| formula | theory | segregation free energy at grain boundaries (ΔF$_{seg}$) [eV] | segregation energy at the most favorable site [eV] | volume change per dissolved impurity atom [Å³] |
|---|---|---|---|---|
| Mo impurity in W at T = 800 K | r²SCAN | -0.165 | -0.238 | -0.259 |